Computed values

| Compound | Case | Theory | Ground-state partial charge on Mo from Bader analysis [e] | Final-state Bader charge of Mo, including the core-hole charge [e] |
|---|---|---|---|---|
| half-monolayer (2×1) phase of O in triply coordinated sites on Mo(110) | surface Mo atom (bonded to O and 10 Mo, and to N of the adsorbate; 1.1 Å below the adsorbate-free surface's top heavy atom) beside intact adsorbed benzotriazole, adsorbate coverage of 0.89 per nm² | r2SCAN on r2SCAN+rVV10 geometries | 0.51 | 0.06 |